DFT results

Calculations on TiNi6Si (No. 123) with DFT-r2SCAN yield a magnetization M of 0.00 μ_B/atom.
Calculations on Tl4V2O7 (thallium pyrovanadate) (No. 164) with DFT-r2SCAN yield a magnetization M of 0.00 μ_B/atom.
With DFT-r2SCAN, we obtain for AlNbN2 (P63/mmc) a magnetization M of 0.00 μ_B/atom.
Calculations on CuAlP2Se6 (R3) with DFT-r2SCAN yield a magnetization M of 0.00 μ_B/atom.
With DFT-r2SCAN, we obtain for NaNb8O14 (Pbam) (remark: the magnetic order is undecided) a magnetization M of 0.04 μ_B/atom.
With r²SCAN0, we obtain for Ba7Ca8CdO16 (No. 31) a magnetization M of 0.00 μ_B/atom.
Calculations on CsGe2SiAsP2 (C2/m) with r²SCAN+rVV10 yield a magnetization M of 0.00 μ_B/atom.
Calculations on Mg2Ir2Al (I4/mmm) with DFT-r2SCAN yield a magnetization M of 0.00 μ_B/atom.
With DFT-r2SCAN, we obtain for HfTi2O6 (No. 70) a magnetization M of 0.00 μ_B/atom.
Calculations on Li2Sr3Mg2Al2N6 (No. 8) with DFT-r2SCAN yield a magnetization M of 0.00 μ_B/atom.
With DFT-r2SCAN, we obtain for Ca4AlSi3 (No. 2) a magnetization M of 0.00 μ_B/atom.
With DFT-r2SCAN, we obtain for InAl3N4 (No. 215) a magnetization M of 0.00 μ_B/atom.
With DFT-r2SCAN, we obtain for Pd5Be4P (Cmmm) a magnetization M of 0.00 μ_B/atom.
Calculations on Sr10Ca2Al14O32Te (No. 82) with DFT-r2SCAN yield a magnetization M of 0.00 μ_B/atom.
With DFT-PBEsol, we obtain for CuTaO3 (No. 12) a magnetization M of 0.00 μ_B/atom.
Calculations on Ba7GdAlZrTi6O24 (No. 160) with DFT-r2SCAN (remark: the magnetic order is undecided) yield a magnetization M of 0.17 μ_B/atom.
With r²SCAN+D4, we obtain for GaTeI (No. 58) a magnetization M of 0.00 μ_B/atom.
With DFT-HSE06, we obtain for Cs8Pb7SnO12 (No. 1) a magnetization M of 0.00 μ_B/atom.
Calculations on Ni5Pt3 (No. 156) with DFT-PBEsol yield a magnetization M of 0.53 μ_B/atom.
Calculations on Sr2HfSe4 (No. 55) with r²SCAN+rVV10 yield a magnetization M of 0.00 μ_B/atom.
Calculations on AgTa3Se6 (Cmc21) with DFT-r2SCAN yield a magnetization M of 0.00 μ_B/atom.
Calculations on Li3BaCaPN4 (No. 9) with DFT-r2SCAN yield a magnetization M of 0.00 μ_B/atom.
With revTPSS, we obtain for Rh2ZnB2 (No. 139) a magnetization M of 0.00 μ_B/atom.
Calculations on RhPdBi2 (No. 164) with r²SCAN+rVV10 yield a magnetization M of 0.00 μ_B/atom.
With DFT-r2SCAN, we obtain for Sr2ZrTi2O8 (C2) a magnetization M of 0.00 μ_B/atom.
Calculations on Sc2Hf4TiTaN10 (No. 8) with DFT-r2SCAN yield a magnetization M of 0.00 μ_B/atom.
Calculations on PO2 (No. 62) with HSE06+D3 yield a magnetization M of 0.00 μ_B/atom.
Calculations on Zr3TiIn4Si6Te2 (No. 38) with r²SCAN+rVV10 yield a magnetization M of 0.00 μ_B/atom.
Calculations on RbMnZnAs2 (No. 119) with DFT-r2SCAN yield a magnetization M of 0.80 μ_B/atom.
Calculations on TaGaAs (P4/nmm) with DFT-PBEsol yield a magnetization M of 0.00 μ_B/atom.
With DFT-r2SCAN, we obtain for Zr3Ge2C2 (No. 164) a magnetization M of 0.00 μ_B/atom.
Calculations on 4Ha-tantalum diselenide with r²SCAN+rVV10 (remark: the magnetic order is undecided) yield a magnetization M of 0.26 μ_B/atom.